Computed values

Calculations on HfInBiSe in Cm with r2SCAN+rVV10 yield an average volume per atom of 24.9 A^3/atom. With r2SCAN+rVV10, we obtain for WSi2O7 in C2, monoclinic an average volume per atom of 14.1 A^3/atom. With r2SCAN, we obtain for Ca2NiAg in Imma, orthorhombic an average volume per atom of 24.3 A^3/atom. Calculations on K6CdP2Te in R-3m with r2SCAN yield an average volume per atom of 38.8 A^3/atom. Calculations on Sr2AgF7 in P-1 with r2SCAN+rVV10 yield an average volume per atom of 14.1 A^3/atom. With r2SCAN, we obtain for YFe2AlC in Cmcm, orthorhombic an average volume per atom of 14.3 A^3/atom. Calculations on Cu2NiWS6 in P63/mmc, hexagonal with r2SCAN+rVV10 yield an average volume per atom of 16.5 A^3/atom. With r2SCAN+rVV10, we obtain for MnGaAlTe4 in P-1 an average volume per atom of 32.0 A^3/atom. Calculations on Pb2InGaTe5 in Cmc21, orthorhombic with r2SCAN+rVV10 yield an average volume per atom of 35.5 A^3/atom. With r2SCAN, we obtain for Sr11Ru10O33 in P-1, triclinic an average volume per atom of 12.4 A^3/atom. Calculations on ScSi3 in Cmcm with r2SCAN yield an average volume per atom of 16.7 A^3/atom. With r2SCAN, we obtain for Hf3In2Ga in P21, monoclinic an average volume per atom of 20.6 A^3/atom. Calculations on CuIr2O5 in P63/mmc, hexagonal with r2SCAN yield an average volume per atom of 11.2 A^3/atom. With r2SCAN, we obtain for SrMgPF in P63mc, hexagonal an average volume per atom of 21.0 A^3/atom. With r2SCAN, we obtain for BaMn3Se4 in Cmc21, orthorhombic an average volume per atom of 27.9 A^3/atom. Calculations on Mg3Co2 in P4132, cubic with r2SCAN yield an average volume per atom of 15.6 A^3/atom.